First-principles data

With r2SCAN+D3(BJ), we obtain for monoclinic BrC$_3$N (space group P2$_1$/m, No. 11) (under 8 GPa pressure) an effective mass of electrons of 0.71 m0.
With r²SCAN, we obtain for trigonal magnesium tungsten oxide (MgW$_2$O$_6$) (space group P-31m, No. 162) a computed bandgap of 0.00 eV.